Calculated properties

## Ta (Im-3m), in compression along [100], other stresses relaxed
DFT (r2SCAN) results
shortest Ta–Ta bond length at peak stress among bonds present in the unstrained crystal: 2.86 angstrom
longest Ta–Ta bond length at peak stress (bonds as defined in the unstrained crystal): 3.38 angstrom